Calculations on MgPdZn6 (C2/m, no. 12) with r2SCAN yield a formation enthalpy of -0.2 eV/atom.

Calculations on CaNbO3 (P-1, no. 2) with r2SCAN yield a formation enthalpy of -3.0 eV/atom.